Computed values

PET-OMat-S (machine-learned potential) run on NbCrCa2O6(010) surface (space group No. 14), thickness t = 11.0 Å (remark: not the ground state) finished: surface energy = 1.23 J/m²
vdW-DF3-opt2 run on V3SiC(001) surface (space group No. 62), thickness t = 16.7 Å (remark: doubtful: it includes the strain energy of another functional's geometry) finished: surface energy = 3.01 J/m²
PET-MAD-S 1.6 (machine-learned potential) run on In5Au3Sb(010) surface (space group No. 44), thickness t = 7.0 Å finished: surface energy = 0.62 J/m²
HSE06 run on Mg5CaAs4(11-20) surface (space group No. 164), thickness t = 8.6 Å finished: surface energy = 0.82 J/m²
BLYP run on NiPtCoSi3(11-20) surface (space group No. 160), thickness t = 7.4 Å (remark: doubtful: it includes the strain energy of another functional's geometry) finished: surface energy = 0.89 J/m²
MS1 run on LiO3 (lithium ozonide) (space group No. 44), (100) slab, thickness t = 4.1 Å (remark: doubtful: it includes the strain energy of another functional's geometry) finished: surface energy = 0.33 J/m²
MS-PBEl run on NiMg2Si(11-20) surface (space group No. 194), thickness t = 4.1 Å (remark: doubtful: it includes the strain energy of another functional's geometry) finished: surface energy = 1.08 J/m²
SevenNet-0 (machine-learned potential) run on CuPtCo(110) surface (space group No. 99), thickness t = 7.6 Å finished: surface energy = 1.84 J/m²
r2SCAN-L run on Pd2Al (space group I4/mmm), (100) surface, 13.2 Å film (remark: doubtful: it includes the strain energy of another functional's geometry) finished: surface energy = 1.81 J/m²
r2SCAN run on MoMg3N4(001) surface (space group No. 12), thickness t = 12.1 Å finished: surface energy = 1.14 J/m²
HSE03 run on AuTi2(001) surface (space group No. 139), thickness t = 11.1 Å (remark: doubtful: it includes the strain energy of another functional's geometry) finished: surface energy = 3.13 J/m²
r2SCAN run on NpI3 (neptunium triiodide) (space group No. 176), (0001) slab, thickness t = 6.8 Å (remark: not the ground state) finished: surface energy = 0.25 J/m²
LDA run on GaFe2Mn(010) surface (space group No. 71), thickness t = 4.0 Å (remark: doubtful: it includes the strain energy of another functional's geometry) finished: surface energy = 2.60 J/m²
r2SCAN run on Ir2Rh (space group P-3m1), (10-11) surface, 11.0 Å film finished: surface energy = 3.02 J/m²
r2SCAN+D3(BJ)-ATM+SOC run on ordered Mg0.25Zn0.75Se0.75Te0.25(11-20) surface (space group No. 160), thickness t = 10.3 Å (remark: doubtful: it includes the strain energy of another functional's geometry) finished: surface energy = 0.48 J/m²
r2SCAN+rVV10 run on SnGe8C (space group R3m), (11-20) surface, 7.9 Å film (remark: doubtful: it includes the strain energy of another functional's geometry) finished: surface energy = 0.91 J/m²